Formula & Symmetry & Case & Functional & Cell parameter a [Å] & Lattice constant c [Å] & Density [g/cm³] & Mean distance to the closest neighbouring atom [Å] & Shortest center-to-vertex distance in the Nb coordination polyhedron [Å] & Longest Nb–neighbour distance in the first coordination sphere [Å] \\
\hline
rhombohedral LiHNb2O6 & R3, rhombohedral & P = 6 GPa & DFT-PBEsol & 4.793 & 13.98 & 5.189 & 1.724 & 1.860 & 2.030 \\